Computed values

crystal	symmetry	system	theory	lowest optical phonon at the zone centre (negative if imaginary) [cm⁻¹]
trigonal Te	P3121	-	PBE	82.01
CsCl-type argentous fluoride	-	-1% biaxial strain in the (001) plane	PBEsol	156.2
WMoSe4	Pmmn	-4.5% uniaxial strain along [001]	GFN1-xTB (tight binding)	21.71
rock-salt zinc monoxide	Fm-3m, cubic	-1% uniaxial strain along [110]	PBEsol	216.8
Bi2RuAlO6	R-3	-	MACE-MPA-0 (machine-learned potential)	87.32
1T-hafnium(IV) sulfide	P-3m1, trigonal	+1% uniaxial strain along [11-20]	PBE+D3(BJ)	149.6
wurtzite aluminium arsenide	-	-1% biaxial strain in the (10-10) plane	AM05	66.24
Pb2SbTaO6	P4/mmm, tetragonal	-	MACE-MPA-0 (machine-learned potential)	-173.6